{"compound": "OH-terminated amorphous InGaZnO₄ (6.9 OH nm⁻²)", "system": "C atom (in C2H7GaNO; bonded to 3 H and N; one of 2 alike) of the adsorbed product of the step O-Ga(NMe2)2* + H2O → O-Ga(NMe2)(OH)* + HNMe2 (earlier: Ga(NMe2)3 monomer binds at O-H and loses NMe2 as HNMe2), surface coverage 0.86 nm⁻²", "method": "HSE06 ΔSCF on r2SCAN+rVV10 geometries", "remark": "not checked against measurements; one small patch, and a learned potential made the glass; the surface is metastable, as it has a lower form; the product may have lower forms", "core-level C 1s binding-energy shift (relative to C bonded to 3 H and N in gaseous Ga(NMe2)3) [eV]": -0.08}
{"compound": "bare RuO₂(110) surface", "system": "ordered monolayer of the carboxylic acid C13H26O2 (R-COOH → RCOO* + H*, R = dodecyl, H* on a surface anion)", "method": "rev-vdW-DF2", "remark": "not checked against measurements; r2SCAN+rVV10's magnetism here may be an artefact; a small difference, which magnifies errors; at one density or more, without spin, though the layer may be magnetic", "incremental reaction energy per added molecule (2.55 → 3.40 nm⁻², negative if exothermic) [eV]": -2.3}
{"compound": "Ge-Si bond oxidation in an aqueous medium with H₂O₂ as the oxidizing agent (SiGe represented by a GeH₂(SiH₃)-SiH₃ cluster)", "system": "2 extra explicit H2O, [etchant] = 1 M, multistep oxidation pathway", "method": "PBE0-D3(BJ)/SMD//B3LYP-D4", "remark": "this method missed its lab check; the change with temperature is unreliable; ωB97M-V's barriers for Ge and SiGe are far above those from measured etch rates", "log10 of the Eyring rate constant per bond (s⁻¹) at 80 °C and 1 M etchant": -7.3}
{"compound": "hydroxylated (1̄11) surface of monoclinic HfO₂, bearing 2.3 terminal and 2.3 bridging OH groups per square nanometre", "system": "reaction O-W(NtBu)2(NMe2)* + H2O → O-W(NtBu)2(OH)* + HNMe2 (co-reactant's ligand exchange; following O-H* + W(NtBu)2(NMe2)2 → O-W(NtBu)2(NMe2)* + HNMe2; the grafted W is bonded to two O of the surface), surface cell area 1.31 nm²", "method": "HSE06-D3(BJ)//r2SCAN+rVV10", "remark": "not checked against measurements", "adsorption energy before reaction (negative if bound) [eV]": -1.22, "reaction energy ΔE, separated reactants → separated products [eV]": -0.26, "reaction energy from separated reactants to separated products, best site found [eV]": -0.40, "reaction energy to the adsorbed product state, referenced to the separated reactants, before desorption [eV]": -0.89, "E_des of the gaseous product [eV]": 0.64}
{"compound": "the transition state for diffusion of P into the Si-terminated hexagonal MoSi2(10-11) surface", "system": "1.4 P atoms/nm², between its most stable site on the surface and that up to 2.15 Å deep", "method": "rev-vdW-DF2", "remark": "the saddle leads to a state with a displaced host atom", "Δz of P from the topmost clean-surface atoms (positive outward) [Å]": -1.93, "distance between P and the closest Mo atom [Å]": 2.19, "distance between P and the closest Si atom [Å]": 2.23, "Bader effective charge of P [e]": -1.05}
{"compound": "an N vacancy with added F near the interface of Si3N4 on the polar faces of Al0.25Ga0.75N", "system": "3.9 Å into the Al0.25Ga0.75N from interface 1, the metal face, (0001), of Al0.25Ga0.75N against Si3N4", "method": "HSE", "remark": "one site in one model; not checked against measurements", "F dissociation energy to an interstitial site 6.0 Å into Al₀.₂₅Ga₀.₇₅N, EF at EV of Al₀.₂₅Ga₀.₇₅N (positive if bound) [eV]": 6.25, "F binding energy, interstitial reference 6.0 Å into the Al₀.₂₅Ga₀.₇₅N (positive = bound), EF at the Al₀.₂₅Ga₀.₇₅N midgap [eV]": 3.80, "fluorine binding energy (> 0 if bound) relative to the interstitial 6.0 Å within Al₀.₂₅Ga₀.₇₅N, EF at the CBM of Al₀.₂₅Ga₀.₇₅N [eV]": 1.05}
{"compound": "clean InP(110)", "system": "reaction CBr4(g) → CBr3* + Br* (dissociative adsorption; CBr3 goes to the P atom and Br to the In atom) at two top atoms that face each other across a trough (bare In and bare P), 1.47 nm² cell", "method": "r2SCAN+rVV10", "remark": "this method missed its lab check on barriers; other bonds change too", "reverse activation barrier Ea(rev) [eV]": 1.89}
{"compound": "P substituting for Si at the coincidence interface of Pnma NiSi(010) with Ta-terminated WC-type TaN(0001)", "system": "one solute atom per 1.42 nm², matched at 5:19 surface cells, rotated by 7.4°, TaN strained by 3.5% and -3%", "method": "r²SCAN", "remark": "not checked against measurements; an idealized interface, with no sites tried inside the TaN", "minimum segregation energy over all sites, relative to a substitutional site in bulk NiSi (negative if bound) [eV]": -0.41}
{"compound": "Ga₂O₃ in the amorphous phase", "system": "Ga atom (neighbours O at 1.84, 1.85, 1.90 and 1.92 Å; nearest metal Ga at 2.95 Å; 1.72 Å from the defect) at an O vacancy (charge +2; the missing O was bonded to 3 Ga; nearest metals Ga at 1.7 Å, Ga at 2.1 Å, Ga at 2.8 Å, Ga at 3.1 Å and Ga at 3.6 Å)", "method": "r²SCAN", "remark": "not checked against measurements; a learned potential made the glass; includes a lasting rearrangement of the glass; without the cell's charged background, about 0.2 eV higher per unit of positive charge; with the core hole its sign may differ", "initial-state contribution to the Ga 1s binding energy shift from the average over Ga atoms in the defect-free film [eV]": 1.24, "initial-state Ga 1s core-level binding energy shift relative to the same atom in the defect-free structure [eV]": 0.91}
{"compound": "Rh(Ge) Σ11 (113)/[11̄0] symmetric tilt grain boundary, fcc Rh host with Ge at the boundary", "system": "one impurity atom per 0.84 nm²", "method": "GGA-PBEsol", "remark": "only its sign in r2SCAN was checked against measurements", "Rice-Wang change in work of separation per solute atom, solute left in its as-cleaved position (negative if embrittling) [eV]": -1.03}
{"compound": "Ta", "space_group": "Im3̄m", "system": "substitutional Ga on the Ta site at the 1/2⟨111⟩ screw dislocation, b = 1/2⟨111⟩, line direction ⟨111⟩, defect spacing of 8.5 Å along the line", "method": "GGA-PBEsol", "shortest interatomic distance to Ga in the bulk crystal [Å]": 2.84, "Löwdin atomic charge on Ga (bulk) [e]": -0.78}
{"compound": "gas-phase exchange reaction between SiH₂(CH₃)N(CH₃)₂ and AlH₃ to form SiH₃N(CH₃)₂ + AlH₂(CH₃)", "method": "ωB97X-D3(BJ)", "ΔS_rxn at 298 K and 1 bar [J/(mol K)]": 29.6, "ΣZPE(products) − ΣZPE(reactants) [kJ mol⁻¹]": 1.4}
{"compound": "amorphous 1:4:1 indium-gallium-zinc oxide", "system": "Ga atom (with a share of the trapped electrons; neighbours O at 1.86, 1.90 and 1.98 Å; nearest metal Ga at 2.37 Å; 1.72 Å from the defect) at an O vacancy holding one H (charge -1; as H on metal; the missing O was bonded to 3 Ga; nearest metals Ga at 1.7 Å, Ga at 1.7 Å, Ga at 1.7 Å, Ga at 3.5 Å and Ga at 3.7 Å)", "method": "r²SCAN", "remark": "not checked against measurements; a learned potential made the glass; metals trap two of the electrons, and in HSE06 such forms are almost never as stable as charge +1; without the cell's charged background, about 0.2 eV higher per unit of positive charge; with the core hole its sign may differ", "initial-state contribution to the Ga 1s binding energy shift from the average over Ga atoms in the defect-free film [eV]": -0.39, "initial-state Ga 1s core-level binding energy shift relative to the same atom in the defect-free structure [eV]": -0.16}
{"compound": "a-In-Ga-O (cation ratio In:Ga = 2:1)", "system": "O atom (neighbours Ga at 1.90 Å (which has 5 O), Ga at 2.01 Å (5 O), In at 2.10 Å (6 O), In at 2.33 Å (6 O)), quenched structure 8, no defects, broadening of 1 eV, energy axis shifted so the ZnO peak matches experiment", "method": "r2SCAN with a full core hole", "remark": "such values missed their lab check; a learned potential made the glass", "oxygen K-edge photoabsorption onset (defined by σ reaching 0.25 Mb) [eV]": 532.51, "normalized first moment of the O K-edge XAS spectrum over 528–548 eV [eV]": 538.75, "O K-edge NEXAFS peak position (1st of 2) [eV]": 534.7, "O K-edge absorption peak energy (2nd of 2 peaks) [eV]": 541.1}
{"compound": "aqueous cleavage of the Si-Sb bond of SiF3-SbH2 (a cluster model of antimony-doped silicon) by HF", "system": "explicit solvation by 3 further H2O, 1 mol dm⁻³ etchant, by an associative mechanism", "method": "r2SCAN-D4/SMD//B3LYP-D4", "remark": "this method missed its lab check", "ΔG(separated reactants → reactant complex) at 25 °C [kJ mol⁻¹]": 29.9, "Gibbs free energy of the first transition state (Si-F bond formation and H transfer) relative to the separated reactants at 25 °C [kJ mol⁻¹]": 32.0, "ΔG(INT1, adduct) at 25 °C relative to separated reactants [kJ mol⁻¹]": 6.1, "relative free energy of TS2 at 25 °C (Si-O bond formation, separated reactants taken as zero) [kJ mol⁻¹]": 45.0, "ΔG(separated reactants → adduct Int2) at 25 °C [kJ mol⁻¹]": 34.1, "G_rel of TS3 (breaking Si···Sb bond, 2 H transfers, zero at separated reactants, 25 °C) [kJ mol⁻¹]": 53.4}
{"compound": "amorphous In-Ga-Zn oxide (In:Ga:Zn = 2:3:1)", "system": "Zn atom (bonded to 4 O; 2.74 Å from the defect) at an O vacancy holding one H (charge -1; as H on metal; the missing O was bonded to 1 In, 2 Ga and 1 Zn; nearest metals In at 1.6 Å, Ga at 2.0 Å, Ga at 2.1 Å, Zn at 2.7 Å and Ga at 3.5 Å)", "method": "r²SCAN", "remark": "such values missed their lab check; a learned potential made the glass; it may ionize in a larger cell; metals trap two of the electrons, and in HSE06 such forms are almost never as stable as charge +1", "⁶⁷Zn NMR quadrupolar coupling parameter C_Q [MHz]": 47.3, "η (EFG)": 0.51}
{"compound": "fivefold-coordinated site on the α-AlF₃ (011̄2) surface", "system": "reaction Al(tfac)3* → Al vacancy + Al(tfac)3(g) (tfac = trifluoroacetylacetonate) at a top Al atom (originally bonded to 5 F), surface unit cell of 1.92 nm²", "method": "HSE06-D3(BJ)//r2SCAN+rVV10", "remark": "not checked against measurements; a state may be metastable; crowded by its periodic images", "etch product desorption energy [eV]": 3.08}
{"compound": "Si vacancy near the interface of a SiO₂ layer on 4H-SiC(11̄00)", "system": "on the 4H-SiC side, 2.8 Å from interface 1, site with 4 C nearest neighbors", "method": "HSE", "remark": "one site in one model; the defect moves or rebonds away from this site", "net spin moment, q = +1 [Bohr magnetons]": 1, "shortest C-C distance across the vacancy in charge state +1 [Å]": 1.57, "maximum on-site spin moment from Hirshfeld partitioning, on C, charge state +1 [Bohr magnetons]": 0.49}
{"compound": "ZrB₂", "space_group": "P6/mmm", "system": "Cd diffusion by exchange with a vacancy, substitutional on the Zr site, paired with V_Zr", "method": "PBEsol on r2SCAN geometries", "remark": "the same calculation in r2SCAN missed its lab check; may not be converged with the cell's size", "Q at fixed vacancy concentration [eV]": 5.19}
{"compound": "RhSi", "space_group": "Pnma", "system": "Ga diffusion by exchange with a vacancy, substitutional on the Si site, paired with a Si vacancy, b < a < c setting", "method": "RPBE on r2SCAN geometries", "remark": "not checked against measurements", "solute–vacancy binding enthalpy at 0 K (positive when the pair is bound) [eV]": 0.11}
{"compound": "boron-assisted abstraction MoCl₅* + B* → MoCl₄* + BCl* on Mo(321) precovered with 16.2 B per nm²", "system": "1.11 nm² surface supercell", "method": "harmonic transition-state theory on RPBE//rev-vdW-DF2", "remark": "it may split as it lands; the search may have missed a lower arrangement of the layer; may be too fast, as any rise to the separated fragments isn't counted", "log10(kf/s⁻¹) at 200 °C, per site at unit coverages": 7.3, "log10(kf/s⁻¹) at 300 °C, per site at unit coverages": 8.4, "log10(kf/s⁻¹) at 400 °C, per site at unit coverages": 9.1}
{"compound": "reaction Ru(C2H5)Cp(CO)2* + O* → Ru(CH3CH)Cp(CO)2* + OH* on Ru(0001) precovered with 7.5 O per nm²", "system": "1.59 nm² surface supercell", "method": "RPBE//rev-vdW-DF2", "remark": "an adsorbed state may be short-lived", "barrier height from the separately adsorbed reactants [eV]": 1.92}
{"compound": "h-BN", "space_group": "P6₃/mmc", "system": "Be–vacancy defect pair (Be_B–Vac_N), at the measured lattice, charge 0, atom: B with 2 N at 1.43 to 1.45 Å, 1.4 Å from the defect", "method": "r²SCAN", "remark": "the vacancy's electrons may be shared out unevenly", "QTAIM atomic charge of B in the ground state [e]": 1.45, "shift in the QTAIM atomic charge of B from its value in the defect-free crystal [e]": -0.77}
{"compound": "cubic Y₂O₃", "space_group": "Ia3̄", "system": "Al–F defect pair (Al_Y–F_O), lowest formation energy configuration for each q", "method": "DD-r2SCAN", "remark": "not checked against measurements", "P_min (q = -1, EF at VBM), lowest principal value of the elastic dipole tensor Pij (P > 0 for expansion) [eV]": -4.6, "middle of the three eigenvalues of the elastic dipole P, charge state q = -1, Fermi level pinned at the VBM, P > 0 for expansion [eV]": -1.9, "most positive principal value of the elastic dipole tensor for charge state -1, Fermi level pinned at the VBM (positive for an expansive defect) [eV]": 11.0}